Simulation summary

| Compound | Space group | Case | Theory | Remark | Result |
|---|---|---|---|---|---|
| Heusler ScCo2Sn | - | - | PET-OMat-S (machine-learned potential) | without LO-TO splitting | highest Γ-point phonon frequency 258 1/cm |
| MgCd4Te5 | I-4m2 | -2% biaxial strain in the (001) plane | hybrid DFT (HSE06) | - | computed Eg 1.79 eV |
| magnesium hafnium titanium oxide (Mg2HfTiO6) | #146 | - | HISS | - | longitudinal wave speed cL in a polycrystal 7.602 km/s; S-wave velocity of the polycrystalline material 4.289 km/s; ΘD (elastic) 646.3 K |
| PtAl4 | R-3m | - | EAM (force field) | doubtful: it relaxed to a cell whose proportions differ from the given one's by over 8% | compression modulus 101 GPa |